At the HSE06 hybrid DFT level, a (001)-oriented Pt₃Ti₂ surface (#63) (d_slab = 4.6 Å) shows a density of states within about 0.2 eV of the Fermi level of 0.461 states/eV per atom.
According to r²SCAN+D3(BJ)-ATM, Ga₂In₃Te₅ (#12) has a density of states within about 0.4 eV of the Fermi level of 0.396 states/eV per atom.
At the HSE06 hybrid DFT level, Zn_Ga in gallium niobate (#12) (doped with 16.7% zinc) shows a lattice constant a of 12.59 Å, a lattice constant b of 3.782 Å, a lattice constant c of 6.643 Å, a mean distance from the doped site to its 6 nearest neighbours of 2.133 Å and a change in volume per atom of 1.281 %.
According to DFT-LDA, Pt_Ca⁰ in AlCaPt (#57) (24-atom host supercell) has a density of states within about 0.4 eV of the Fermi level of 0.443 states/eV per atom.
At the BLYP level, a (101̄0)-oriented La₆RhSn₂ surface (#189) (d_slab = 7.3 Å) shows a density of states within about 0.2 eV of the Fermi level of 1.126 states/eV per atom.
According to MACE-MPA-0 (machine-learned potential), Sc_La (site 4 of 4) in Ba₃La₄O₉ (#146) (1-in-8 replacement) has a substitution energy of -0.6 eV.
According to r2SCAN meta-GGA, a (110)-oriented Cu₂Nb₃ surface (#139) (d_slab = 4.6 Å) has a density of states within about 0.2 eV of the Fermi level of 0.995 states/eV per atom.
According to r2SCAN meta-GGA, a (101̄0)-oriented AgAlLa₄Zn₂ surface (#166) (d_slab = 6.1 Å) has a mean distance to the nearest neighbour of 3.019 Å, a distance between the film's outermost nuclei of 4.076 Å and a shortest distance between two atoms of 2.905 Å.
According to r2SCAN meta-GGA, Al₃BGaN₅ (#8) has a formation energy of -1.2 eV per atom.
According to DFT (PBEsol), a (010)-oriented InSb₂Zr surface (#38) (d_slab = 4.0 Å) has a work function of 4.4 eV.
According to DFT (PBEsol), V_Mn⁰ in CuGe₂MnY (#119) (relative to the pure elements, supercell of 25 atoms) has a formation energy of 0.4 eV.
According to AM05, scandium(III) selenide (#167) has an electron effective mass of 1.08 electron masses.
At the OFR2 level, Ag₅Cu₃ (#107) shows a density of states within about 0.2 eV of the Fermi level of 0.260 states/eV per atom.
At the r2SCAN meta-GGA level, Al₃Co₃GaIr (#47) shows a volume of 12 Å³ per atom.
At the HSE06 hybrid DFT level, Ta_Ti⁰ (site 4 of 4) in Cu₂Ru₃TaTi₄ (#8) (relative to the pure elements, supercell of 30 atoms) (remark: doubtful: it includes the strain energy of another functional's geometry) shows a formation energy of 0.7 eV.
At the BEEF-vdW level, Al_Si (site 2 of 2) in CaPd₃Si₂ (#44) (1-in-12 replacement) (remark: doubtful: it includes the strain energy of another functional's geometry) shows a substitution energy of -0.6 eV.